Relaxed structures from a DFT study of S on P's site at the P core of the 30° Shockley partial in GaP (F-43m)

They can include metastable forms and reference structures, such as a clean host or a free molecule. Learned potentials proposed many of the starting structures, and made any amorphous part.

The defect in the dipole's cell (Ga288P287S, charge -1), relaxed in r2SCAN:
576
Lattice="20.6184 -18.908 0.9328 19.5518 18.908 -0.8187 0 0 15.4207" pbc="T T T"
P 12.016 9.042 -0.34
Ga 27.626 9.858 -0.279
P 16.534 5.894 -0.174
Ga 25.443 6.683 -0.197
P 18.742 9.034 -0.155
P 25.416 9.042 -0.202
Ga 14.26 9.822 -0.221
Ga 20.97 9.817 -0.15
P 14.284 12.189 -0.195
P 21.071 2.743 -0.066
Ga 16.588 3.533 -0.11
Ga 23.287 3.533 -0.091
P 23.226 5.892 -0.144
Ga 18.764 6.673 -0.143
P 20.974 12.179 -0.117
Ga 16.527 12.968 -0.123
Ga 23.198 12.961 -0.148
P 23.212 15.328 -0.076
Ga 14.52 0.386 0.036
Ga 21.178 0.384 0.045
P 16.588 15.329 -0.038
Ga 18.829 16.129 -0.012
P 12.331 -0.409 0.105
Ga 12.44 -2.762 0.25
Ga 25.826 -2.748 0.231
P 28.168 -6.676 0.392
Ga 10.291 -5.928 0.42
P 10.259 -3.592 0.408
P 30.424 -3.451 0.39
Ga 30.407 -5.838 0.483
P 8.07 -6.707 0.567
Ga 5.884 -2.844 0.661
Ga 32.691 -2.702 0.829
S 5.982 -0.454 0.833
Ga 3.802 0.39 0.907
P 39.626 -0.412 1.078
Ga 37.428 0.396 1.129
P 32.865 -0.356 1.232
P 4.088 2.738 1.165
Ga 6.358 3.5 1.257
P 6.398 5.875 1.341
Ga 33.163 3.605 1.442
P 33.201 5.954 1.475
Ga 8.651 6.651 1.504
P 10.978 2.699 1.648
P 30.952 2.888 1.609
Ga 28.759 6.743 1.608
P 28.742 9.09 1.626
Ga 10.896 9.857 1.562
Ga 13.203 3.523 1.738
P 13.162 5.89 1.663
P 26.561 5.908 1.722
Ga 15.399 6.675 1.739
P 15.387 9.039 1.719
Ga 24.302 9.818 1.735
P 9.047 -0.525 1.779
P 17.72 2.746 1.839
P 24.407 2.748 1.839
Ga 19.944 3.527 1.849
Ga 26.615 3.545 1.775
P 19.885 5.887 1.793
Ga 22.108 6.672 1.783
P 22.081 9.032 1.774
Ga 17.623 9.82 1.77
P 17.639 12.183 1.805
P 24.295 12.176 1.767
Ga 19.871 12.969 1.823
P 28.886 -0.392 1.881
Ga 24.534 0.389 1.936
P 19.921 15.331 1.905
Ga 22.151 16.126 1.893
P 15.615 -0.396 2.002
P 22.324 -0.405 1.971
Ga 11.156 0.352 2.012
Ga 17.832 0.388 1.975
P 18.01 -16.143 2.125
Ga 20.234 -15.346 2.098
P 20.233 -3.546 2.103
Ga 15.751 -2.753 2.116
Ga 22.456 -2.763 2.108
P 20.298 -12.986 2.17
Ga 15.864 -12.179 2.221
Ga 22.531 -12.202 2.185
P 15.868 -9.824 2.24
P 22.553 -9.839 2.208
Ga 18.089 -9.043 2.202
P 18.067 -6.686 2.181
P 24.78 -6.697 2.223
Ga 13.599 -5.897 2.245
Ga 20.29 -5.904 2.171
P 13.543 -3.541 2.19
P 26.973 -3.539 2.199
Ga 29.203 -2.71 2.24
Ga 30.937 0.63 2.241
Ga 24.79 -9.061 2.254
Ga 27.015 -5.901 2.292
Ga 9.157 -2.758 2.348
P 29.282 -9.872 2.397
Ga 11.41 -9.035 2.35
P 11.383 -6.679 2.358
P 31.532 -6.669 2.446
Ga 6.956 -5.937 2.512
P 6.966 -3.583 2.576
Ga 33.784 -5.912 2.655
P 33.836 -3.549 2.738
Ga 36.101 -2.779 2.831
P 2.77 -0.413 2.861
Ga 0.556 0.398 2.911
P 36.331 -0.42 3.036
Ga 7.439 0.432 3.043
Ga 34.14 0.362 3.13
P 7.504 2.772 3.234
P 34.248 2.752 3.326
Ga 32.094 6.736 3.415
Ga 9.799 3.472 3.504
Ga 29.885 3.702 3.546
P 9.783 5.856 3.475
P 29.857 6.026 3.535
P 12.019 9.049 3.517
Ga 12.021 6.671 3.567
Ga 14.261 9.83 3.635
Ga 27.631 9.847 3.574
P 14.35 2.738 3.704
P 27.727 2.76 3.695
Ga 16.583 3.526 3.749
P 16.528 5.888 3.683
P 23.23 5.891 3.708
Ga 18.76 6.67 3.713
Ga 25.447 6.686 3.655
P 18.741 9.032 3.7
P 25.417 9.044 3.653
Ga 20.97 9.817 3.706
P 14.28 12.198 3.662
P 20.978 12.18 3.741
Ga 16.523 12.972 3.736
Ga 23.204 12.967 3.715
Ga 27.801 0.376 3.824
P 21.074 2.743 3.784
Ga 23.288 3.531 3.76
P 16.577 15.334 3.826
P 23.246 15.331 3.795
Ga 18.817 16.131 3.847
P 18.992 -0.402 3.894
P 25.607 -0.406 3.901
Ga 14.465 0.381 3.922
Ga 21.201 0.384 3.883
P 21.341 -16.142 4.017
Ga 23.585 -15.357 4.031
P 16.892 -3.546 4.038
Ga 19.105 -2.759 4.016
P 12.235 -0.412 4.016
Ga 16.903 -15.349 4.068
P 16.963 -12.985 4.132
P 23.649 -12.992 4.111
Ga 19.186 -12.197 4.104
P 19.202 -9.835 4.126
Ga 21.43 -9.053 4.13
P 21.414 -6.693 4.106
Ga 16.947 -5.902 4.105
Ga 23.645 -5.914 4.135
P 23.59 -3.554 4.058
Ga 12.425 -2.763 4.123
Ga 25.817 -2.757 4.092
Ga 25.893 -12.212 4.185
P 12.539 -9.828 4.246
P 25.92 -9.842 4.196
Ga 14.755 -9.042 4.174
P 14.731 -6.689 4.154
P 28.172 -6.671 4.246
P 30.438 -3.446 4.24
Ga 28.163 -9.051 4.298
Ga 10.265 -5.89 4.304
Ga 30.412 -5.835 4.336
P 10.213 -3.52 4.318
P 8.061 -6.709 4.423
Ga 5.921 -2.793 4.555
Ga 32.727 -2.733 4.671
Ga 31.003 0.628 4.722
P 6.102 -0.422 4.752
Ga 3.896 0.418 4.797
P 39.594 -0.407 4.932
Ga 37.388 0.398 5.001
P 4.085 2.774 5.029
P 33.051 -0.412 5.075
Ga 6.343 3.562 5.136
P 6.392 5.919 5.201
Ga 33.184 3.61 5.272
P 33.208 5.957 5.32
P 30.986 2.873 5.424
Ga 8.65 6.668 5.367
Ga 10.896 9.863 5.418
P 10.945 2.672 5.519
P 13.152 5.874 5.523
Ga 28.754 6.743 5.488
P 28.741 9.086 5.49
Ga 13.195 3.501 5.601
Ga 26.606 3.546 5.611
P 19.888 5.887 5.646
P 26.556 5.907 5.577
Ga 15.394 6.666 5.596
Ga 22.11 6.67 5.636
P 15.383 9.032 5.573
P 22.08 9.028 5.629
Ga 17.62 9.814 5.625
Ga 24.301 9.81 5.593
P 24.291 12.165 5.63
P 29.061 -0.341 5.728
P 17.731 2.745 5.69
P 24.4 2.746 5.694
Ga 19.952 3.528 5.702
P 17.637 12.177 5.658
Ga 19.868 12.967 5.677
Ga 22.145 16.135 5.739
P 15.679 -0.407 5.815
P 22.304 -0.409 5.834
Ga 17.878 0.388 5.805
Ga 24.504 0.387 5.812
P 19.918 15.33 5.755
P 18 -16.142 5.983
Ga 20.228 -15.346 5.955
P 20.295 -12.984 6.025
Ga 22.53 -12.2 6.04
P 18.067 -6.687 6.035
Ga 20.289 -5.906 6.025
P 13.576 -3.569 6.022
P 20.231 -3.548 5.957
Ga 15.777 -2.765 5.959
Ga 22.453 -2.766 5.964
Ga 11.171 0.347 6.018
Ga 15.869 -12.178 6.072
P 15.87 -9.824 6.092
P 22.554 -9.836 6.062
Ga 24.792 -9.055 6.113
Ga 18.09 -9.044 6.056
P 24.787 -6.688 6.079
Ga 13.617 -5.924 6.089
Ga 27.025 -5.888 6.146
P 26.994 -3.521 6.052
Ga 29.231 -2.677 6.088
Ga 11.422 -9.079 6.184
P 11.411 -6.737 6.173
P 29.282 -9.86 6.255
P 31.53 -6.664 6.303
Ga 6.955 -5.965 6.381
Ga 9.165 -2.886 6.364
Ga 33.78 -5.908 6.519
P 6.951 -3.62 6.466
P 33.823 -3.544 6.615
Ga 36.083 -2.765 6.694
P 2.743 -0.401 6.686
Ga 0.546 0.404 6.746
Ga 7.072 0.398 6.779
P 36.262 -0.4 6.92
Ga 34.053 0.424 7.045
P 9.16 -0.602 7.082
P 7.462 2.733 7.064
P 34.233 2.789 7.191
P 9.769 5.843 7.33
Ga 32.093 6.715 7.269
Ga 9.766 3.455 7.37
Ga 29.891 3.594 7.382
P 29.873 5.951 7.382
Ga 12.012 6.663 7.423
P 12.015 9.043 7.371
Ga 27.624 9.835 7.434
P 27.707 2.773 7.542
P 16.536 5.894 7.537
Ga 25.442 6.674 7.513
P 25.414 9.031 7.51
Ga 14.259 9.822 7.489
P 14.282 12.188 7.515
Ga 27.875 0.42 7.619
P 14.377 2.738 7.556
P 21.075 2.741 7.641
Ga 16.6 3.535 7.599
Ga 23.289 3.53 7.618
P 23.225 5.889 7.565
Ga 18.766 6.673 7.568
P 18.741 9.033 7.556
Ga 20.968 9.815 7.562
P 20.969 12.175 7.597
Ga 16.524 12.968 7.587
Ga 23.192 12.962 7.571
P 23.213 15.32 7.648
P 25.662 -0.395 7.729
Ga 14.628 0.389 7.746
Ga 21.192 0.382 7.747
P 16.581 15.329 7.67
Ga 18.819 16.131 7.697
P 12.472 -0.448 7.823
P 18.986 -0.403 7.757
P 21.336 -16.138 7.872
Ga 16.901 -15.342 7.929
Ga 23.576 -15.341 7.894
P 16.896 -3.55 7.895
P 23.595 -3.547 7.912
Ga 19.108 -2.761 7.873
Ga 25.825 -2.749 7.94
P 16.961 -12.979 7.989
P 23.645 -12.981 7.97
Ga 19.185 -12.194 7.96
P 19.202 -9.833 7.982
Ga 14.753 -9.054 8.03
Ga 21.431 -9.051 7.986
P 14.733 -6.7 8.012
P 21.416 -6.69 7.962
Ga 16.948 -5.908 7.961
Ga 23.648 -5.909 7.99
Ga 12.495 -2.815 7.968
Ga 25.89 -12.207 8.055
P 12.536 -9.844 8.103
P 25.917 -9.838 8.059
P 28.168 -6.669 8.104
Ga 10.322 -6.061 8.143
P 30.424 -3.447 8.1
Ga 28.161 -9.048 8.158
Ga 30.407 -5.834 8.194
P 10.347 -3.75 8.15
P 8.072 -6.734 8.282
Ga 5.871 -2.784 8.418
Ga 32.691 -2.699 8.538
P 5.917 -0.417 8.629
Ga 3.766 0.416 8.67
P 39.608 -0.408 8.774
Ga 37.416 0.399 8.83
P 32.867 -0.353 8.94
P 4.061 2.768 8.89
Ga 6.341 3.517 8.991
P 6.391 5.888 9.059
Ga 33.163 3.605 9.153
P 33.2 5.954 9.188
Ga 8.644 6.656 9.226
P 10.992 2.687 9.349
P 30.951 2.889 9.319
Ga 28.759 6.73 9.319
P 28.746 9.072 9.338
Ga 10.894 9.858 9.273
P 9.227 -0.617 9.366
Ga 13.219 3.522 9.448
P 13.165 5.888 9.373
P 26.559 5.901 9.433
P 15.385 9.038 9.429
Ga 24.304 9.815 9.446
P 17.734 2.747 9.548
P 24.405 2.746 9.55
Ga 26.614 3.539 9.487
P 19.889 5.89 9.502
Ga 15.402 6.675 9.45
Ga 22.112 6.672 9.493
P 22.082 9.031 9.484
Ga 17.621 9.818 9.481
P 17.632 12.18 9.516
P 24.301 12.171 9.478
Ga 19.862 12.967 9.533
P 28.885 -0.39 9.593
Ga 24.533 0.386 9.648
Ga 19.953 3.531 9.558
P 19.904 15.327 9.614
Ga 22.128 16.13 9.596
P 15.698 -0.406 9.703
P 22.322 -0.406 9.684
Ga 11.328 0.355 9.695
Ga 17.89 0.39 9.681
P 18.003 -16.141 9.835
Ga 20.226 -15.342 9.81
P 20.234 -3.546 9.815
Ga 15.792 -2.765 9.822
Ga 22.456 -2.763 9.82
P 20.294 -12.981 9.881
Ga 15.863 -12.181 9.932
Ga 22.526 -12.196 9.899
P 22.55 -9.834 9.92
Ga 18.088 -9.044 9.913
P 18.067 -6.686 9.894
P 24.778 -6.693 9.938
Ga 20.29 -5.905 9.882
P 13.596 -3.577 9.898
P 26.971 -3.537 9.911
P 15.868 -9.826 9.953
Ga 24.787 -9.057 9.974
Ga 13.626 -5.932 9.951
Ga 27.014 -5.899 10.005
Ga 9.217 -2.908 10.027
Ga 29.203 -2.709 9.951
Ga 30.938 0.63 9.952
P 29.28 -9.868 10.11
Ga 11.432 -9.103 10.059
P 11.43 -6.771 10.064
P 31.531 -6.668 10.156
Ga 6.966 -5.948 10.229
P 6.982 -3.601 10.29
Ga 33.783 -5.912 10.365
P 33.833 -3.549 10.448
Ga 36.097 -2.777 10.541
Ga 7.239 0.328 10.5
P 2.675 -0.409 10.568
Ga 0.497 0.405 10.625
P 36.33 -0.418 10.746
Ga 34.139 0.363 10.842
P 7.518 2.677 10.9
P 34.245 2.754 11.04
Ga 32.097 6.728 11.137
Ga 9.799 3.432 11.217
P 9.78 5.829 11.176
P 29.858 6.023 11.25
P 12.016 9.043 11.225
Ga 29.885 3.7 11.259
Ga 12.015 6.662 11.275
Ga 14.258 9.827 11.345
Ga 27.633 9.837 11.285
P 14.37 2.742 11.41
P 27.727 2.759 11.408
P 16.535 5.893 11.392
P 23.23 5.891 11.42
Ga 18.765 6.673 11.423
Ga 25.447 6.683 11.366
P 18.742 9.033 11.41
P 25.418 9.039 11.363
Ga 20.97 9.817 11.415
P 14.276 12.195 11.372
P 20.975 12.177 11.448
Ga 16.518 12.97 11.446
Ga 23.199 12.966 11.418
Ga 27.8 0.375 11.537
P 21.075 2.743 11.497
Ga 16.595 3.532 11.455
Ga 23.288 3.531 11.472
P 16.569 15.332 11.537
P 23.238 15.324 11.486
P 18.999 -0.401 11.623
P 25.604 -0.405 11.615
Ga 14.551 0.385 11.596
Ga 21.205 0.385 11.603
Ga 18.806 16.13 11.556
P 21.324 -16.138 11.73
Ga 19.111 -2.759 11.733
P 12.366 -0.424 11.665
Ga 16.9 -15.347 11.781
Ga 23.568 -15.343 11.75
P 16.961 -12.983 11.846
P 23.641 -12.983 11.828
Ga 19.183 -12.195 11.817
P 19.199 -9.833 11.841
Ga 21.427 -9.052 11.845
P 21.411 -6.691 11.821
Ga 16.951 -5.903 11.822
Ga 23.643 -5.911 11.849
P 23.587 -3.552 11.772
P 16.9 -3.546 11.761
Ga 12.463 -2.785 11.807
Ga 25.815 -2.756 11.805
Ga 25.893 -12.223 11.911
P 25.92 -9.849 11.914
Ga 14.757 -9.046 11.892
P 14.737 -6.693 11.88
P 12.544 -9.839 11.979
Ga 28.161 -9.053 12.013
P 28.171 -6.672 11.958
Ga 10.306 -5.97 11.978
Ga 30.411 -5.836 12.047
P 10.289 -3.635 11.965
P 30.437 -3.447 11.951
P 8.077 -6.723 12.132
Ga 5.903 -2.767 12.247
Ga 32.727 -2.734 12.382
P 6.018 -0.411 12.416
Ga 31.005 0.627 12.434
Ga 3.844 0.398 12.467
P 39.572 -0.408 12.657
Ga 37.373 0.397 12.721
P 4.077 2.754 12.728
P 33.054 -0.413 12.788
Ga 6.364 3.473 12.825
P 6.404 5.858 12.905
Ga 33.183 3.611 12.99
P 33.208 5.958 13.045
P 30.986 2.872 13.137
Ga 8.65 6.645 13.07
Ga 10.893 9.855 13.128
P 9.102 -0.577 13.211
P 10.983 2.68 13.21
P 13.163 5.885 13.227
Ga 28.755 6.746 13.201
P 28.743 9.089 13.206
Ga 13.204 3.517 13.304
Ga 26.606 3.547 13.323
P 26.557 5.909 13.289
Ga 15.399 6.673 13.304
Ga 22.112 6.672 13.347
P 15.386 9.037 13.282
P 22.083 9.031 13.338
Ga 17.622 9.817 13.335
Ga 24.304 9.816 13.301
P 24.299 12.173 13.33
P 29.062 -0.341 13.439
P 17.729 2.748 13.403
P 24.399 2.748 13.406
Ga 19.95 3.529 13.414
P 19.889 5.889 13.357
P 17.637 12.178 13.367
Ga 19.868 12.966 13.383
Ga 22.14 16.125 13.427
P 15.659 -0.398 13.549
Ga 17.863 0.39 13.531
Ga 24.502 0.388 13.528
P 19.914 15.327 13.461
P 22.301 -0.407 13.555
Ga 11.18 0.325 13.569
P 17.994 -16.142 13.696
Ga 20.222 -15.344 13.668
P 20.293 -12.983 13.739
Ga 20.287 -5.904 13.741
P 13.566 -3.552 13.748
P 20.229 -3.546 13.677
Ga 15.769 -2.756 13.676
Ga 22.45 -2.763 13.68
Ga 15.868 -12.176 13.788
Ga 22.527 -12.199 13.757
P 15.868 -9.821 13.813
P 22.553 -9.836 13.776
Ga 24.792 -9.057 13.826
Ga 18.088 -9.041 13.772
P 18.065 -6.684 13.755
P 24.787 -6.69 13.791
Ga 13.611 -5.907 13.806
P 26.994 -3.521 13.763
Ga 29.231 -2.678 13.799
Ga 11.42 -9.061 13.913
P 11.405 -6.717 13.908
Ga 27.024 -5.889 13.858
Ga 9.188 -2.78 13.898
P 29.281 -9.877 13.962
P 31.528 -6.67 14.013
Ga 6.963 -5.945 14.079
P 6.983 -3.598 14.131
Ga 33.779 -5.911 14.23
P 33.822 -3.546 14.327
Ga 36.083 -2.767 14.408
P 2.733 -0.414 14.384
Ga 7.32 0.328 14.357
Ga 0.541 0.401 14.464
P 36.262 -0.403 14.643
Ga 34.053 0.421 14.762
P 7.499 2.67 14.783
P 34.234 2.786 14.905
P 9.775 5.829 15.033
Ga 32.089 6.732 14.99
Ga 9.787 3.433 15.069
Ga 29.892 3.598 15.094
P 29.873 5.956 15.096
Ga 12.013 6.66 15.129
Ga 27.877 0.422 15.33
P 14.363 2.744 15.266
P 27.709 2.775 15.253
P 25.664 -0.394 15.44
P 18.966 -0.4 15.483
P 21.34 -16.142 15.579
Ga 23.587 -15.356 15.591
Ga 16.901 -15.344 15.642
P 16.879 -3.54 15.617
P 23.597 -3.547 15.623
Ga 19.095 -2.757 15.59
P 16.962 -12.981 15.703
P 23.649 -12.994 15.681
Ga 19.185 -12.195 15.674
P 19.203 -9.833 15.695
Ga 21.431 -9.05 15.698
Ga 14.747 -9.039 15.747
P 14.72 -6.683 15.734
P 21.417 -6.69 15.674
Ga 16.938 -5.898 15.678
Ga 23.648 -5.908 15.7
Ga 25.901 -12.232 15.75
P 25.922 -9.856 15.763
P 12.528 -9.821 15.832
Ga 28.162 -9.058 15.863
